Simulation summary

[transition-state theory on ωB97M-V//PBE0-D3(BJ)] gas-phase reaction SiH3(SMe) → SiH2 + MeSH (remark: not checked against measurements; the saddle lies below the separated products): log10 of the high-pressure-limit unimolecular rate constant k∞ in s⁻¹ at 200 °C = -14.6, log10 of the high-pressure-limit unimolecular rate constant k∞ in s⁻¹ at 300 °C = -9.7, log10 of the high-pressure-limit unimolecular rate constant k∞ in s⁻¹ at 400 °C = -6.2